Computed values

With HSE06, we obtain for FeMo3S4 (P-1) a theoretical least direct gap of 1.29 eV.
Calculations on Sr2InIrO6 (C2/m) with r2SCAN yield a depth of absorption at 30.4 nm by TDDFT of 14.4 nm, a depth of absorption at 58.4 nm by TDDFT of 9.1 nm, a reflectance at 30.4 nm by TDDFT of 2.05 % and a reflectance at 58.4 nm by TDDFT of 5.8 %.
With derived from displacements and Berry phases for the dielectric response (r²SCAN), we obtain for Gd5O12Sc3 (I212121) a mean frequency of the polar vibrations of 263 cm⁻¹.
Calculations on Ca3Mg2O2N2 (P-3m1) (temperature: 300, grain: 20) with Boltzmann equation in PET-MAD, on a structure that the potential relaxed and DFT didn't yield a mean lattice thermal conductivity at 300 K by the Boltzmann equation in a learned potential of 9.27 W/(m K), a mean lattice thermal conductivity with one isotope of each element at 300 K by the Boltzmann equation in a learned potential of 9.51 W/(m K), a mean width of the phonons, as a share of their frequency, at 300 K by the Boltzmann equation in a learned potential of 1.97 %, a share of the lattice thermal conductivity that is tunnelling between modes at 300 K by the Boltzmann equation in a learned potential of 12.88 %, a share of the heat-carrying phonons' scattering that is by four-phonon collisions at 300 K by the Boltzmann equation in a learned potential of 9.9 % and a free path beyond which half of the heat is carried at 300 K by the Boltzmann equation in a learned potential of 16.3 nm.
Calculations on Be2SiO4 (I-42m) with DD-r²SCANH yield an excess of the least direct gap over the band gap by DD-r2SCANH of 0.35 eV.
Calculations on CdGeRb2Te6Zn2 (P212121) with r2SCAN yield a lattice thermal conductivity along a at 300 K by the Boltzmann equation in r2SCAN of 0.42 W/(m K), a lattice thermal conductivity along b at 300 K by the Boltzmann equation in r2SCAN of 0.45 W/(m K), a lattice thermal conductivity along c at 300 K by the Boltzmann equation in r2SCAN of 0.68 W/(m K), a free path beyond which half of the heat is carried at 300 K by the Boltzmann equation in r2SCAN of 18.3 nm, a mean lattice thermal conductivity with one isotope of each element at 300 K by the Boltzmann equation in r2SCAN of 0.52 W/(m K) and a share of the heat-carrying phonons' scattering that is by four-phonon collisions at 300 K by the Boltzmann equation in r2SCAN of 9.4 %.
With r²SCAN+rVV10, we obtain for AsCsSr2 (R-3m) a volume of 55 Å³ per atom.
With r2SCAN, we obtain for MnTe2Ti (P-6m2) an energy of formation of -0.5 eV per atom.
Calculations on Al2Ga (P4/nmm) with r²SCAN+rVV10, for the best-conducting or the mean polarisation yield an energy of the lowest plasmon for the best-conducting or the mean polarisation of 14.99 eV.
With r²SCAN+rVV10, we obtain for Cd4LuMg2NaTe8 (P-3m1) a net moment of 0.0 μB per atom.
With r2SCAN, we obtain for NNb3Zn (Cmcm) a bulk modulus of 213 GPa.
Calculations on cubic spinel zinc gallate with r2SCAN yield a volume of 10 Å³ per atom.
With GW (G0W0@r²SCAN), we obtain for InAl2BiSb2 (I-4m2) (start: r²SCAN) a theoretical band gap of 1.0 eV.
With HSE06, we obtain for Fe2GeHf (Fm-3m) a theoretical least direct gap of 1.74 eV.
With r²SCAN+rVV10, we obtain for Na4Ba3SrTi4Ta4O24 (R3m) a net moment of 0.0 μB per atom.
Calculations on MgCd2ZnAs4 (P21) with HSE06 yield a theoretical band gap of 0.8 eV.
With r²SCAN+rVV10, we obtain for NaSbTeO6 (Pnn2) an energy of formation of -1.5 eV per atom.
Calculations on Ta2C (Pnnm) with r²SCAN, intrinsic part, bands filled at 300 K yield a spin Hall conductivity in r2SCAN of -1101 ħ/e S/cm and a spin Hall conductivity in r2SCAN with the spin along its own flow of 76 ħ/e S/cm.
Calculations on NaCuO2 (sodium cuprate(III)) (P21/c) with r²SCAN+U yield a share of the heat-carrying phonons' scattering that is by four-phonon collisions at 300 K by the Boltzmann equation in r2SCAN+U of 7.6 %.
With PBEsol, we obtain for BBe7FeGa (R-3m) an energy of formation of 0.1 eV per atom.
With r2SCAN, we obtain for the (120) surface of Mg2SnGeN4 (Pmn21) a surface energy of 1.7 J/m².
Calculations on a (010)-oriented AlHf2Ta surface (Cmcm) with r2SCAN yield a work function of 4.7 eV.
Calculations on ScSe2Y (R-3m) with r2SCAN yield a density of 5.48 g/cm³, a cohesive energy of 5.20 eV/atom and a states at Fermi level of 0.553 per eV per atom.
Experimentally, InTe (I4/mcm) has a thermal conductivity of 0.5 W/(m K) (300 K, lattice part, approximate). Calculations on InTe (indium monotelluride) (R3m) (temperature: 300) with Boltzmann equation in r²SCAN+rVV10 yield a mean lattice thermal conductivity in r2SCAN with dispersion forces at 300 K of 5.3 W/(m K), a lattice thermal conductivity in its worst direction at 300 K by the Boltzmann equation in r2SCAN of 1.13 W/(m K), a ratio of the best direction's lattice thermal conductivity to the worst's at 300 K by the Boltzmann equation in r2SCAN of 6.52, a mean width of the phonons, as a share of their frequency, at 300 K by the Boltzmann equation in r2SCAN of 1.10 % and a share of the lattice thermal conductivity that is tunnelling between modes at 300 K by the Boltzmann equation in r2SCAN of 0.00 %.